Task: estimate the r2SCAN meta-GGA result for B at the [1-10] Σ11 (113) symmetric tilt grain boundary in bcc Mo (most energetically favourable interstice, solute density of one atom per 0.99 nm²) (remark: this method missed its lab check).
Answer: segregation energy relative to an interstitial site in bulk Mo (negative = favorable segregation) -3.75 eV

Q: What does transition-state theory on r2SCAN+rVV10 give for the reaction N-GaEt2* + NH3 → N-GaEt(NH2)* + C2H6 (co-reactant's ligand exchange; following N-H* + GaEt3 → N-GaEt2* + C2H6; the grafted Ga is bonded to one N and one NH2 of the surface) on β-Si3N4(0001) with mixed NH2 (6.0 per nm²) and NH (6.0 per nm²) termination (1.50 nm² simulation cell) (remark: this method missed its lab check on barriers)?
A: The log10 of the rate constant in s⁻¹ from the adsorbed state at 300 °C is 0.7 and the log10 of the rate constant in s⁻¹ from the adsorbed state at 400 °C is 2.6.

Task: estimate the LAK on r2SCAN geometries result for an In atom (neighbours O at 2.06, 2.09, 2.18, 2.20 and 2.23 Å; nearest metal Zn at 2.95 Å; 6.76 Å from the defect) at an O vacancy holding one H (charge 0; as H on metal; the missing O was bonded to 1 In, 1 Ga and 1 Zn; nearest metals In at 1.7 Å, Zn at 2.2 Å, Zn at 3.2 Å, In at 3.4 Å and Ga at 3.4 Å) in reduced-density amorphous InGaZnO4 (ρ = 4.75 g cm⁻³) (remark: a learned potential made the glass; this form is never the stable one in HSE06).
Answer: integrated s spin density within the atom's PAW sphere 0.001 electrons, α minus β p-electron population in the atom's PAW sphere 0.000 electrons and d spin density integrated over the atom's PAW sphere 0.000 electrons

Q: What does scalar-relativistic r2SCAN give for the In–Tl pair (neutral atoms, isolated) (thallium projectile, indium target at rest, energies in the laboratory system, classical scattering by the repulsive branch of the lowest state identified) (remark: not checked against measurements)?
A: The nuclear stopping cross section at 278 eV is 752 eV Å², the nuclear stopping cross section at 834 eV is 1490 eV Å², the nuclear stopping cross section at 2780 eV is 2860 eV Å² and the nuclear stopping cross section at 8340 eV is 4820 eV Å².

Task: estimate the r2SCAN meta-GGA result for AuCu3-type YIn3 [Pm-3m] (remark: not checked against measurements).
Answer: Y s-state weight in the summed PDOS at E_F 2 %, Y-d fraction of the projected DOS at the Fermi energy 32 %, In s-state weight in the summed PDOS at E_F 20 %, In p-orbital share of the PDOS at E_F 45 % and In-d fraction of the projected DOS at the Fermi energy 2 %

Task: estimate the B2GP-PLYP-D3(BJ)//ωB97X-D3(BJ) result for gaseous TiF(NH3) (name: amminefluorotitanium) (remark: a ground state's spin is unsure).
Answer: E_el(doublet) − E_el(quartet) 0.03 eV

Task: estimate the HSE06-D3(BJ)//r2SCAN+rVV10 result for 1-hexene adsorbed on methyl-functionalized amorphous SiO2 (model of SiOCH) with 2.8 Si-CH3/nm² and 1.4 OH/nm² (1.45 nm² periodic slab model) (remark: not checked against measurements; one patch of a glass that a learned potential made; the slab may have a lower form).
Answer: non-dissociative adsorption energy (negative if bound) -0.76 eV

Q: What does transition-state theory on PBE0-D3(BJ) give for the gas-phase reaction TeH(NEt2) → Te + HNEt2 (remark: not checked against measurements; the products need a change of spin)?
A: The lg(k∞/s⁻¹) at T = 200 °C is -1.2, the lg(k∞/s⁻¹) at T = 300 °C is 1.3 and the lg(k∞/s⁻¹) at T = 400 °C is 3.0.

Q: What does PBEsol ΔSCF on r2SCAN geometries give for Hg on Hf's site in monoclinic HfO2 [P21/c] (charge -2, atom: O with 2 Hf at 1.96 to 2.05 Å and 1 Hg at 2.22 Å, 2.2 Å from the defect) (remark: such values missed their lab check)?
A: The oxygen 1s core-electron binding energy minus its value at the same site in the defect-free lattice is -0.94 eV and the ΔE_B(O 1s) relative to the perfect-crystal O site average is -1.18 eV.

Task: estimate the rev-vdW-DF2 result for the band of the O-H stretch of OH bonded to three Zn (one mode per cell) at the reacting site after the step O-H* + MoO2Cl2 → O-MoO2Cl* + HCl on hydroxylated wurtzite ZnO(0001) (5.6 bridging OH/nm²) (slab model with a cell area of 1.1 nm²) (remark: the slab has an unscreened polarization field; the product may have lower forms).
Answer: avg. bond length (stretching bonds) 0.973 Å

Q: What does B3LYP-D4/C-PCM with 12 explicit outer waters give for aqueous [TaO(C2HO4)(C2O4)(H2O)2] (pentagonal bipyramidal, singlet, ligand bound by 4 carboxyl O, protonated at carboxyl O; ligand, in any protonation state: oxalate)?
A: The mean Ta–O_carboxyl distance is 2.126 Å, the mean Ta–oxo bond distance is 1.767 Å, the average Ta–O_w bond distance is 2.216 Å, the number of hydrogen bonds donated to outer-sphere water molecules is 5 and the number of hydrogen bonds accepted from outer-sphere water molecules is 6.

Task: estimate the harmonic transition-state theory on RPBE//rev-vdW-DF2 result for HCHO(ads) → CH2(ads) + O(ads) on RhAl(110) with mixed Al/Rh termination.
Answer: log10(k_f/s⁻¹) at 200 °C 7.4, log10(k_f/s⁻¹) at 300 °C 8.4, log10(k_f/s⁻¹) at 400 °C 9.1, log10 of the reverse rate constant in s⁻¹ at 300 °C, per site at unit coverages 4.7 and log10 of the reaction probability per gas-surface collision at 300 °C -5.5

Q: What does HSE06 hybrid DFT give for a defect pair of a nitrogen interstitial and a nitrogen interstitial in 4H-SiC (4H polytype, charge +1, spin 1/2, about C1 symmetry, nucleus: Si with 4 C at 1.85 to 1.90 Å, 2.77 Å from the atom with the most spin) (remark: this charge is never the stable one; the isotropic part lacks core polarization)?
A: The isotropic hyperfine constant a(²⁹Si) is -95.6 MHz and the anisotropic HF interaction constant b for ²⁹Si (defined by A∥ = a + 2b) is -14.6 MHz.

Q: What does r2SCAN-D4//ωB97X-D3(BJ) give for the unimolecular decomposition of CFBr2(g) to CFBr(g) and Br(g) (remark: not checked against measurements)?
A: The BDE at 0 K is 2.19 eV.

Task: estimate the r2SCAN-D4//ωB97X-D3(BJ) result for the unimolecular decomposition of IrO2I(g) to IrO2(g) and I(g) (remark: not checked against measurements).
Answer: BDE at 0 K 2.86 eV

Q: What does r2SCAN + Landauer transport give for Co substituting for Al at the Σ3 (111)[1-10] symmetric tilt grain boundary in CsCl-type NiAl (3.52 solute atoms per nm²) (remark: this method missed its lab check on pure metals' clean boundaries; what a magnetic solute adds depends strongly on the functional; may not be converged)?
A: The change in specific resistance relative to the clean grain boundary is 0.328 fΩ m², the area-specific resistance is 1.03 fΩ m², the mean electron reflection probability is 52.6 % and the Landauer conductance per unit cross-sectional area is 0.5119 ×10¹⁵ S/m².